Simulation summary

crystal; symmetry; system; theory; remark; result
scandium trialuminide (Al3Sc); -; close-packed ledge of type A, with a fourfold microfacet, on (111)-oriented surfaces, L12 structure, unreconstructed, one layer high, from the vicinal (112) surface with terraces 6.7 Å wide, lowest-energy edge termination in PBEsol at midway chemical potentials, whose least coordinated atom is Sc with 7 neighbours, with 0.33 more Sc atoms per period than the crystal and its terraces would have; PBEsol; the same calculation in r2SCAN+rVV10 missed its lab check; "ledge energy per edge period with μ at the mean of its pure-element bounds 523 meV; E_step per unit length (μ midway between the pure-element limits) 90.8 meV/Å; formation energy per step period at the chemical potential of elemental aluminum 837 meV; formation energy per step period at the chemical potential of elemental scandium 209 meV"
CoSi2; -; B step (close-packed, with a triangular microfacet) on the (111) surface, fluorite structure, unreconstructed, terrace ending in a whole Si-Co-Si layer, one layer high, from the vicinal (221) surface with terraces 10.8 Å wide, lowest-energy edge termination in PBEsol at midway chemical potentials, whose least coordinated atom is Co with 6 neighbours, stoichiometric; PBEsol; the same calculation in r2SCAN+rVV10 missed its lab check; "step energy per repeat unit along the edge 648 meV; step energy per unit length 172.4 meV/Å"
copper (Cu); #225; step edge parallel to [010] between (100) terraces, unreconstructed, one layer high, from the vicinal (501) surface with terraces 8.9 Å wide; LDA on rescaled PBEsol geometries; the same calculation in r2SCAN+rVV10 missed its lab check; "step energy per repeat unit along the edge 328 meV; step energy per unit length 92.9 meV/Å"
titanium mononitride (TiN); #225; step edge parallel to [011] between (100) terraces, unreconstructed, one layer high, from the vicinal (9 -1 1) surface with terraces 13.4 Å wide, second lowest-energy edge termination in PBEsol at midway chemical potentials, whose least coordinated atom is Ti with 3 neighbours, with 0.5 fewer N atoms per period than the crystal and its terraces would have; RPBE on rescaled PBEsol geometries; the same calculation in r2SCAN+rVV10 missed its lab check; "ledge energy per edge period with μ at the mean of its pure-element bounds 1154 meV; E_step per unit length (μ midway between the pure-element limits) 381.2 meV/Å; formation energy per step period at the chemical potential of elemental titanium 387 meV; formation energy per step period at the chemical potential of elemental nitrogen 1921 meV"
nickel disilicide (NiSi2); -; close-packed ledge of type A, with a fourfold microfacet, on (111)-oriented surfaces, fluorite structure, unreconstructed, terrace ending in a whole Si-Ni-Si layer, one layer high, from the vicinal (112) surface with terraces 8.8 Å wide, third lowest-energy edge termination in PBEsol at midway chemical potentials, whose least coordinated atom is Ni with 4 neighbours, with 1 fewer Si atom per period than the crystal and its terraces would have; r2SCAN+rVV10 on rescaled PBEsol geometries; this method missed its lab check; "ledge energy per edge period with μ at the mean of its pure-element bounds 1014 meV; E_step per unit length (μ midway between the pure-element limits) 266.7 meV/Å; formation energy per step period at the chemical potential of elemental nickel 742 meV; formation energy per step period at the chemical potential of elemental silicon 1285 meV"
ruthenium aluminide (RuAl); #221; step edge parallel to [1-11] between (110) terraces, unreconstructed, one layer high, from the vicinal (4 3 -1) surface with terraces 8.5 Å wide; LDA on rescaled PBEsol geometries; the same calculation in r2SCAN+rVV10 missed its lab check; "step energy per repeat unit along the edge 838 meV; step energy per unit length 163.4 meV/Å"
tungsten disilicide (WSi2); -; step edge parallel to [1-10] between (110) terraces, C11b structure, unreconstructed, one layer high, from the vicinal (1 1 -1) surface with terraces 7.8 Å wide, third lowest-energy edge termination in PBEsol at midway chemical potentials, whose least coordinated atom is W with 5 neighbours, with 1 fewer Si atom per period than the crystal and its terraces would have; RPBE on rescaled PBEsol geometries; "the same calculation in r2SCAN+rVV10 missed its lab check; the unreconstructed terrace may be unstable against steps"; "ledge energy per edge period with μ at the mean of its pure-element bounds 1516 meV; E_step per unit length (μ midway between the pure-element limits) 330.6 meV/Å; formation energy per step period at the chemical potential of elemental tungsten 1284 meV; formation energy per step period at the chemical potential of elemental silicon 1747 meV"
metallic rhodium (Rh); #225; [11-2]-oriented open step edge on the (111) face, unreconstructed, one layer high, from the vicinal (354) surface with terraces 10.7 Å wide; LDA on rescaled PBEsol geometries; the same calculation in r2SCAN+rVV10 missed its lab check; "step energy per repeat unit along the edge 1144 meV; step energy per unit length 248.9 meV/Å"